With harmonic transition-state theory on rev-vdW-DF2, we obtain for MoOCl$_4$* dissociation to MoOCl$_3$* + Cl* on the (112) face of Si-terminated tetragonal MoSi$_2$ carrying 6.5 CH$_3$ per nm² (slab area 1.24 × 10⁻¹⁴ cm² per cell) (remark: this method missed its lab check on clean surfaces' barriers; the layer has a lower arrangement that the search missed; the barrier may be too high, as the path starts above the reactants' lowest state; the surface itself rearranges; the layer rearranges into a higher form than its reference, and a lower one may exist; may include a further rebuilding of the surface; any barrier to entering the layer is left out; may be too fast, as any rise to the separated fragments isn't counted) a base-10 logarithm of the reaction probability per incident gas molecule at 300 °C, if not blocked by the layer of 0.0.

With ωB97M-V/C-PCM//B3LYP-D4, we obtain for the aqueous reaction H15FSi10 (SMILES F[SiH]1[SiH]2[SiH2][SiH]3[SiH2][SiH]([SiH2]2)[SiH2][SiH]1[SiH2]3) + S(O)2(OH)(OOH) → H15FOSi10 (SMILES F[SiH]1O[SiH]2[SiH2][SiH]3[SiH2][SiH]([SiH2]2)[SiH2][SiH]1[SiH2]3) + H2SO4 (undissociated species, c = 1 mol/L, pure H2O as implicit solvent only) (remark: checked against only a few measurements) a Gibbs free energy of reaction at 25 °C of -523.6 kJ mol⁻¹.

Calculations on an O atom (bonded to 3 Zn; 3.62 Å from the defect) at interstitial H (charge +1; as a hydroxyl; nearest metals Zn at 2.4 Å, Ga at 2.4 Å, Ga at 2.5 Å, Zn at 2.6 Å and Ga at 2.7 Å) in a-Ga-Zn-O (cation ratio Ga:Zn = 2:1) with HSE06 on r2SCAN geometries (remark: such values missed their lab check; a learned potential made the glass) yield a ¹⁷O quadrupole coupling constant (C_Q) of 5.22 MHz.

With HISS, we obtain for a near-interface interstitial O atom in the Al$_2$SiO$_5$-on-GaN(0001) stack (1.3 Å into the amorphous Al2SiO5 from interface 2, the N face, (000-1), of GaN against Al2SiO5, bonded to 2 Al + 1 Si at charge +2, bonded to 3 Al at charge -2, Fermi level at the VBM of GaN, against O2 molecules) (remark: one site in one model; includes a wider rearrangement of the stack; its depth differs with its charge; not checked against measurements) a formation energy of the defect with charge q = -2 of 3.66 eV.